DFT results

We ran r²SCAN on Ni solutes at the symmetric Σ11 (113)[1-10] tilt boundary in fcc Cu (solute coverage 1.18 atoms/nm²) (remark: this method missed its lab check; the solute's site lies off the boundary plane) and found that its min. E_seg, E(most stable segregation site) − E(most stable site in bulk Cu) is 0.02 eV.